Computed values

atomic Ir incorporated interstitially in a-C:H ([H] = 36 at.%), charge -1, Fermi level at mid-gap, mean over cells' lowest sites; HSE06 on r2SCAN geometries (remark: not checked against measurements; the glass is a bond-switching model); solution energy (atomic Ir reference) -4.16 eV
WN (tungsten mononitride) in Pm-3m, Ge interstitial defect; optB86b-vdW on r2SCAN geometries (remark: not checked against measurements); heat of solution of Ge from bulk germanium 2.62 eV
AlTa2C in P63/mmc, substitutional Ni on the Al site; DFT-r2SCAN (remark: not checked against measurements); defect formation energy of dissolved Ni, chemical potentials fixed by bulk Ni and bulk Al 0.98 eV
TiB2 (titanium diboride) in P6/mmm, substitutional Bi on the B site; PBEsol on r2SCAN geometries (remark: not checked against measurements; may not be converged with the cell's size); defect formation energy of dissolved Bi, chemical potentials fixed by bulk Bi and bulk B 11.97 eV
TaN (tantalum nitride) in P-62m, substitutional Co on the N site, rich limits set by the pure elements or spontaneous vacancies, ignoring other compounds; optB86b-vdW on r2SCAN geometries (remark: not checked against measurements; may not be converged with the cell's size); solution energy of Co under Ta-rich conditions, relative to bulk Co 3.61 eV; solution energy of Co under N-rich conditions, relative to bulk Co 6.29 eV
an extra Rh atom in amorphous Ge2As3Se5, charge -1, Fermi level at mid-gap, mean over cells' lowest sites; DD-PBE0 on r2SCAN geometries (remark: not checked against measurements; a learned potential made the glass; the guest binds to a flaw of the glass in some cells; the glass settled further in some cells); solution energy (atomic Rh reference) -5.27 eV
one extra Ir atom in carbon-doped silicon oxide (SiCOH) with a 1:3 methyl-to-Si ratio, charge +1, Fermi level at mid-gap, mean over cells' lowest sites; DD-PBE0 on r2SCAN geometries (remark: not checked against measurements; the glass is a bond-switching model); solution energy (atomic Ir reference) -1.75 eV
Nb2N (diniobium nitride) in P-31m, O interstitial defect, most stable site, O next to 6 Nb and 2 N, O taken from O2 gas; RPBE on rescaled r2SCAN geometries (remark: not checked against measurements); solution energy without ZPE correction -1.86 eV; dissolution energy with r2SCAN zero-point correction -1.83 eV
Ni3Si (trinickel silicide) in Pm-3m, Br trapped at a vacancy of Si, Br next to 12 Ni, including the vacancy's formation, Br taken from HBr with release of H2, removed Si referred to the pure element; r2SCAN+rVV10 on rescaled r2SCAN geometries (remark: not checked against measurements); solution energy without ZPE correction 5.24 eV; dissolution energy with r2SCAN zero-point correction 5.24 eV
NbB2 (niobium diboride) in P6/mmm, substitutional Fe on the B site; optB86b-vdW on r2SCAN geometries (remark: not checked against measurements); defect formation energy of dissolved Fe, chemical potentials fixed by bulk Fe and bulk B 0.79 eV
AlTiN2 in I41/amd, C trapped at a vacancy of Al, C next to 1 N, host N displaced off the lattice sites, including the vacancy's formation, C taken from diamond, removed Al referred to the pure element; r2SCAN+rVV10 on rescaled r2SCAN geometries (remark: not checked against measurements; a site further from the vacancy may bind it more); solution energy without ZPE correction 5.88 eV
RhAl (rhodium aluminide) in Pm-3m, substitutional Sc on the Al site, rich limits set by the pure elements or spontaneous vacancies, ignoring other compounds; PBEsol on r2SCAN geometries (remark: not checked against measurements); solution energy of Sc under Rh-rich conditions, relative to bulk Sc -2.09 eV; solution energy of Sc under Al-rich conditions, relative to bulk Sc -0.16 eV
NiSi2 (nickel disilicide) in Fm-3m, substitutional Pd on the Si site, rich limits set by the pure elements or spontaneous vacancies, ignoring other compounds; optB86b-vdW on r2SCAN geometries (remark: not checked against measurements; may not be converged with the cell's size); solution energy of Pd under Ni-rich conditions, relative to bulk Pd -1.37 eV; solution energy of Pd under Si-rich conditions, relative to bulk Pd -0.88 eV
an extra La atom in amorphous TiSi, relaxed from the largest voids, mean over sites; DFT-r2SCAN (remark: not checked against measurements; a learned potential made the glass); heat of solution relative to bulk La 0.97 eV
NbSi2 in P6222, Ca on Nb's site, rich limits set by the pure elements or spontaneous vacancies, ignoring other compounds; PBEsol on r2SCAN geometries (remark: not checked against measurements); solution energy of Ca under Nb-rich conditions, relative to bulk Ca 2.98 eV; solution energy of Ca under Si-rich conditions, relative to bulk Ca 1.00 eV
TiSi2O6 glass, one HCl molecule, at one cell's lowest site, centred 2.46 Å from the nearest atom of the undisturbed glass, closest contact H to O 1.63 Å; PBE0-D3(BJ) on r2SCAN+rVV10 geometries (remark: not checked against measurements; a learned potential made the glass; for the intact gas, which may also react with the glass); solution energy (relative to the free gas, negative if bound) -0.22 eV
amorphous MgAl2O4, one N2 molecule, at one cell's lowest site, centred 2.54 Å from the nearest atom of the undisturbed glass, closest contact N to Mg 2.45 Å; r2SCAN on r2SCAN+rVV10 geometries (remark: not checked against measurements; a learned potential made the glass); solution energy (relative to the free gas, negative if bound) 0.80 eV
an extra Ir atom in amorphous ZnSnO3, charge -1, Fermi level at mid-gap, mean over cells' lowest sites; DFT-r2SCAN (remark: not checked against measurements; a learned potential made the glass; charge or spin leaves the guest in some cells); heat of solution relative to bulk Ir 3.57 eV; solution energy (atomic Ir reference) -3.54 eV
Zr atom inserted into amorphous Ru50Ti50, relaxed from the largest voids, mean over sites; DFT-r2SCAN (remark: not checked against measurements; a learned potential made the glass); heat of solution relative to bulk Zr 0.21 eV; E_sol(TS) of the lowest-barrier hop, ref. bulk Zr 1.51 eV
ZrSi2 (zirconium disilicide) in Cmcm, C trapped at a vacancy of Si, the lowest of the inequivalent Si sites, C next to 2 Si, including the vacancy's formation, C taken from diamond, removed Si referred to the pure element; r2SCAN+rVV10 on rescaled r2SCAN geometries (remark: not checked against measurements); solution energy without ZPE correction 2.01 eV
Ru atom inserted into amorphous La2O3, charge +4, Fermi level at mid-gap, mean over cells' lowest sites; DFT-r2SCAN (remark: not checked against measurements; a learned potential made the glass; the glass settled further in some cells); heat of solution relative to bulk Ru 1.86 eV
V atom inserted into amorphous Mo2C, relaxed from the largest voids, mean over sites; PBEsol on r2SCAN geometries (remark: not checked against measurements; a learned potential made the glass); heat of solution relative to bulk V -0.03 eV
Ti3SiC2 (titanium silicon carbide) in P63/mmc, H trapped at a vacancy of Ti, the lowest of the inequivalent Ti sites, H next to 3 Ti, one Si atom moved from its own site to a site of Ti, including the vacancy's formation, H taken from H2 gas, removed Ti referred to the pure element; r2SCAN+rVV10 on rescaled r2SCAN geometries (remark: not checked against measurements); solution energy without ZPE correction 4.08 eV; dissolution energy with r2SCAN zero-point correction 4.15 eV
an extra Co atom in amorphous Si4O5N2, charge +3, Fermi level at mid-gap, mean over cells' lowest sites; DFT-r2SCAN (remark: not checked against measurements; a learned potential made the glass; charge or spin leaves the guest in some cells); heat of solution relative to bulk Co 6.97 eV; solution energy (atomic Co reference) 2.34 eV